Simulation summary

| Formula | Symmetry | System | Method | Remark | Electron effective mass [electron masses] |
|---|---|---|---|---|---|
| rhombohedral CuSbOSe | #160 | - | WC | doubtful | 0.53 |
| trigonal CdGeSb₂Se₅ | #156 | under biaxial strain of -0.5% in the (0001) plane | rev-vdW-DF2 | doubtful: the gap is so narrow that the bands may be inverted | 0.15 |
| monoclinic Sc₂InAl₃N₆ | #8 | under biaxial strain of -3% in the (001) plane | r2SCAN | - | 0.58 |
| monoclinic SnGeO₃ | #12 | under biaxial strain of +0.75% in the (001) plane | r2SCAN+rVV10 | - | 0.34 |
| rhombohedral ZnSiN₂ | #160 | - | PBE+D3(BJ) | - | 0.22 |
| Pb3ZrTi2O9 | Cmmm | at 2.5 GPa | PBEsol | - | 0.67 |
| Cd2Zn6S5Se3 | P3m1 | +0.5% biaxial strain in the (11-20) plane | PBE | - | 0.13 |
| rhombohedral SnGeSTe | #160 | strained +1.12% in shear between [1-100] and [0001] | optB88-vdW | - | 0.23 |